DFT results

Formula	Symmetry	Case	Functional	Remark	Result
PNO	Cc	F substituting for O, 1 in 12	DFT-PBEsol	-	substitution energy 2.04 eV
Ba$_4$ZnHgO$_6$	#9	-	DFT-HSE06	-	calculated bandgap energy 3.28 eV
SrY2Al9	R-3m	neutral Y interstitial, 48-atom cell, from the pure elements	PET-OMat-S (machine-learned potential)	-	energy of formation 2.54 eV
Co$_2$Pd$_2$Ni$_5$(100) surface	#12	15.4 Å thick film	DFT-PBEsol	-	mean nearest-neighbour distance 2.428 Å; separation of the film's two opposite outermost atomic planes 14.58 Å; shortest interatomic distance 2.336 Å
NbMo$_3$Co$_4$Si$_4$	#6	-	DFT-PBEsol	-	N(E) within ~0.4 eV of E$_F$ 0.711 states/eV per atom; E$_{mix}$ (ref. NbCoSi and MoCoSi, both Pnma) -4.178 meV/atom
BaSc4Al5	P4/mmm	Sn substituting for Al (site 3 of 3), 1 in 20	DFT-HSE06	-	substitution energy 0.13 eV
Ni$_5$Al$_2$In	#65	-	DFT-r2SCAN	-	average volume per atom 12.3 Å³ per atom
Cd2As3I	C2/c	Se substituting for I, 25% Se	r2SCAN+D3(BJ)	-	calculated maximum gap around the Fermi energy 1.069 eV; calculated energy separation between the highest filled and lowest empty states 0.000 eV
RuCl2Br	No. 9	neutral vacant Ru site (VRu), cell size N_atoms = 32	vdW-DF-cx	-	N(E) within ~0.4 eV of E$_F$ 0.772 states/eV per atom
ThRh$_2$B$_2$C(100) surface	#139	7.7 Å thick film	DFT-r2SCAN	-	workfunction 4.14 eV
LaHf2Ir2	I4/mmm	(100) surface, 6.7 Å film	DFT (LDA)	-	workfunction 3.99 eV
HfCoNi3Ga3	I212121	-	DFT-PBEsol	-	average volume per atom 12.6 Å³ per atom
Sc$_2$In$_3$AlN$_6$	#25	Va$_\text{Sc}^{0}$ (site 2 of 2), supercell size: 48 atoms, reference: pure elements	DFT-r2SCAN	-	energy of formation 9.62 eV
Mg$_5$Zr$_3$Ta	#44	-	PET-OMAD-S (machine-learned potential)	-	bulk modulus B 56 GPa
Zn$_4$STe$_3$(100) surface	#121	14.7 Å thick film	PET-MAD-S 1.6 (machine-learned potential)	-	specific surface energy 0.75 J/m²
PdSeI$_2$(010) surface	#2	12.8 Å thick film	DFT-PBEsol	-	mean nearest-neighbour distance 2.549 Å; separation of the film's two opposite outermost atomic planes 11.95 Å; shortest interatomic distance 2.404 Å
Ti$_3$Co$_2$Al$_3$(10-10) surface	#189	11.6 Å thick film	DFT-PBEsol	-	workfunction 4.06 eV
Li$_2$TaO$_3$	#70	Cd$_\text{Li}$ (site 1 of 2), Cd doping level: 6.25%	EV93	-	calculated maximum gap around the Fermi energy 0.612 eV; calculated energy separation between the highest filled and lowest empty states 0.000 eV
Ga7Te10	R32	Sb substituting for Te (site 1 of 5), 1 in 20	DFT-PBEsol	-	substitution energy 0.83 eV
HgAs$_2$(10-11) surface	#164	13.9 Å thick film	DFT-HSE06	doubtful: it includes the strain energy of another functional's geometry	specific surface energy 0.31 J/m²
V3W2Al	P4/mmm	-	DFT-PBEsol	-	N(E) within ~0.2 eV of E$_F$ 0.754 states/eV per atom; G$_{VRH}$ 88.28 GPa; Young's modulus (Voigt–Reuss–Hill average) 232.4 GPa; elastic stiffness coefficient c$_{11}$ 360.5 GPa; elastic stiffness coefficient c$_{12}$ 159.4 GPa; elastic stiffness coefficient c$_{13}$ 135.8 GPa
AgIn	#11	-	DFT-PBEsol	-	a-axis lattice constant 3.388 Å; unit-cell parameter b 4.516 Å; cell length c 5.560 Å; crystal density 9.107 g/cm³; mean nearest-neighbour distance 2.823 Å; β angle of the conventional unit cell 107.3 deg
Sr$_2$GaSbP(010) surface	#11	4.4 Å thick film	DFT-r2SCAN	-	calculated E$_g$^dir 0.275 eV
PtPd$_8$Sn$_2$(001) surface	#71	17.8 Å thick film	DFT-r2SCAN	-	specific surface energy 1.45 J/m²